Calculated properties

Task: estimate the DFT (PBE) result for a neutral missing Te atom (site 5 of 5) in rhombohedral Ga7Te10 (space group No. 155) (supercell size: 34 atoms, chemical potential limit: Te-rich).
Answer: E_f 1.68 eV

Task: estimate the DFT-LDA result for a neutral missing Ge atom (site 8 of 9) in monoclinic SnGe3 (space group No. 8) (supercell size: 24 atoms, chemical potential limit: Sn-rich).
Answer: E_f 2.22 eV

Task: estimate the MACE-MPA-0 (machine-learned potential) result for a neutral Li vacancy in alpha-LiAlO2 (space group R-3m) (28-atom cell, from the pure elements).
Answer: E_f 3.95 eV

Task: estimate the PET-OMat-S (machine-learned potential) result for a neutral Zr-on-Ta antisite in rhombohedral TaZrB2 (space group No. 166) (28-atom supercell, elemental reference states).
Answer: E_f 0.77 eV

Q: What does r2SCAN meta-GGA give for a neutral missing Ti atom in monoclinic TiZrSi2 (space group No. 11) (32-atom supercell, elemental reference states) (remark: doubtful: it includes the strain energy of another functional's geometry)?
A: The E_f is 3.45 eV.

Task: estimate the PBEsol+D3(BJ) result for a neutral missing Ge atom (site 1 of 2) in rhombohedral ZnMgGe2O6 (space group No. 146) (40-atom supercell, elemental reference states) (remark: doubtful: it includes the strain energy of another functional's geometry).
Answer: E_f 10.76 eV

Q: What does MACE-MPA-0 (machine-learned potential) give for a neutral W-on-Nb antisite in NbWS2Te2 (space group P3m1) (24-atom cell, from the pure elements) (remark: doubtful: it includes the strain energy of another functional's geometry)?
A: The E_f is 0.91 eV.

Task: estimate the DFT-LDA result for the neutral Li interstitial in hexagonal In2SrP2 (space group No. 194) (30-atom supercell, elemental reference states) (remark: doubtful: it includes the strain energy of another functional's geometry).
Answer: E_f -0.21 eV

Task: estimate the DFT-LDA result for a neutral N vacancy in Cu4NH (space group P-42m) (under +1.2% of biaxial strain in the (001) plane, 24-atom cell, from the pure elements) (remark: doubtful: it includes the strain energy of another functional's geometry).
Answer: E_f -0.89 eV

Q: What does DFT-LDA give for a neutral Pb-on-Sb antisite in PbSbO2Br (space group I4mm) (25-atom cell, from the pure elements) (remark: doubtful: it includes the strain energy of another functional's geometry)?
A: The E_f is 0.27 eV.

Task: estimate the r2SCAN meta-GGA result for a neutral Hf vacancy in HfTiO4 (space group P-421m) (24-atom cell, from the pure elements) (remark: doubtful: it includes the strain energy of another functional's geometry).
Answer: E_f 17.47 eV

Q: What does DFT (PBEsol) give for a neutral Sb-on-Ga antisite in rhombohedral GaBAsSb (space group No. 160) (28-atom supercell, elemental reference states)?
A: The E_f is 2.65 eV.

Task: estimate the PET-MAD-S 1.6 (machine-learned potential) result for a neutral missing P atom (next to 1 Cu and 3 Si) in trigonal CuSi2P3 (space group No. 156) (24-atom supercell, elemental reference states).
Answer: E_f 1.19 eV

Task: estimate the DFT (PBE) result for a neutral missing Te atom in rhombohedral SnPbSTe (space group No. 160) (28-atom supercell, elemental reference states).
Answer: E_f 1.98 eV

Task: estimate the DFT (PBE) result for a neutral missing Si atom (next to 4 Co) in orthorhombic NiCo3Si8 (space group No. 47) (24-atom supercell, elemental reference states).
Answer: E_f 2.20 eV

Task: estimate the DFT (PBE) result for the neutral O self-interstitial in monoclinic Ag3O4 (space group No. 14) (supercell size: 28 atoms, chemical potential limit: Ag-rich) (remark: doubtful: it includes the strain energy of another functional's geometry).
Answer: E_f 1.35 eV

Q: What does r2SCAN meta-GGA give for a neutral missing Al atom in rhombohedral AlScO3 (space group No. 155) (40-atom supercell, elemental reference states)?
A: The E_f is 12.65 eV.

Task: estimate the AM05 result for a neutral missing Te atom (next to 1 Mo and 2 Re) in orthorhombic ReMoS2Te2 (space group No. 44) (24-atom supercell, elemental reference states) (remark: doubtful: it includes the strain energy of another functional's geometry).
Answer: E_f 2.43 eV

Q: What does DFT-LDA give for a neutral missing Ge atom (site 2 of 2) in orthorhombic Si4CGe3 (space group No. 38) (32-atom supercell, elemental reference states) (remark: doubtful: it includes the strain energy of another functional's geometry)?
A: The E_f is 0.90 eV.

Task: estimate the DFT (PBEsol) result for the neutral N self-interstitial in tetragonal TiHfN2 (space group No. 123) (32-atom supercell, elemental reference states).
Answer: E_f 2.29 eV

Task: estimate the r2SCAN+D3(BJ)-ATM result for a neutral missing W atom in trigonal WNbSe3Te (space group No. 156) (24-atom supercell, elemental reference states) (remark: doubtful: it includes the strain energy of another functional's geometry).
Answer: E_f 4.69 eV

Q: What does r2SCAN+rVV10 give for a neutral missing Cr atom in rhombohedral CrCl3 (space group No. 148) (supercell size: 32 atoms, chemical potential limit: Cr-rich) (remark: doubtful: it includes the strain energy of another functional's geometry)?
A: The E_f is 7.73 eV.

Task: estimate the PET-OMat-S (machine-learned potential) result for a neutral missing Ta atom in cubic NbTa3C4 (space group No. 221) (32-atom supercell, elemental reference states).
Answer: E_f 3.76 eV

Task: estimate the DFT-LDA result for a neutral In-on-Ga antisite in rhombohedral GaInO3 (space group No. 161) (40-atom supercell, elemental reference states) (remark: doubtful: it includes the strain energy of another functional's geometry).
Answer: E_f 0.92 eV